formula, symmetry, method, result
GaO₃Sc, R3c, PBE, magnetic moment 0.00 Bohr magnetons per atom
CsFe2F6, Imma, HSE06, formation enthalpy -2.77 eV/atom
Ga₂Li₄Rh₉Zn₃, P-3m1, r²SCAN, crystallographic density Dx 9.24 g cm⁻³; energy above the lowest-energy combination of other phases 46 meV per atom; cohesive energy Ec 4.01 eV/atom; DOS(EF) 0.75 per eV per atom
MnO(OH), Pnma, PBEsol+DMFT at 600 K, relative DMFT spectral weight of the magnetic ions at the poorer gap edge (taken as 0 for no gap or a gap set by a wide band) 69 %; DMFT average long-lived local moment per Mn atom 3.9 μ_B